{"compound": "wurtzite AlN", "space_group": "P63mc", "system": "Au on Al's site, charge 0, spin 1, about C1 symmetry, nucleus: N with 3 Al at 1.86 to 1.89 Å and 1 Au at 2.18 Å, 2.18 Å from the atom with the most spin", "method": "DD-PBE0 on HSE06 geometries", "¹⁴N isotropic hyperfine coupling constant [MHz]": 11.2, "¹⁴N dipolar HFCC A_dip (A∥ = A_iso + 2A_dip) [MHz]": 9.80, "¹⁴N quadrupole coupling constant e²qQ/h [MHz]": 4.18, "net unpaired spin inside the atomic Voronoi polyhedron [electrons]": 0.406}
{"compound": "hexagonal BN", "system": "C_N–H_i complex, at the measured lattice, charge -1, spin 1/2, about C3v symmetry, nucleus: N with 3 B at 1.43 to 1.45 Å, 3.02 Å from the atom with the most spin, mean of 6 alike", "method": "DD-PBE0 on HSE06 geometries", "remark": "this charge is never the stable one", "¹⁴N isotropic hyperfine coupling constant [MHz]": -1.15, "¹⁴N dipolar HFCC A_dip (A∥ = A_iso + 2A_dip) [MHz]": 0.10, "¹⁴N quadrupole coupling constant e²qQ/h [MHz]": -0.31, "net unpaired spin inside the atomic Voronoi polyhedron [electrons]": 0.000}